Computed values

r2SCAN gives the (1 0 0) facet of tetragonal Nb-Mo compound NbMo (#129) (6.8 Å thick film) a calculated VBM–CBM gap of 0.00 eV. r2SCAN gives the neutral point defect V$_{Pd}$ in orthorhombic ZrPdSb (zirconium palladium antimonide) (#62) (supercell size: 24 atoms, reference: pure elements) a defect formation enthalpy ΔH$_f$ of 0.81 eV.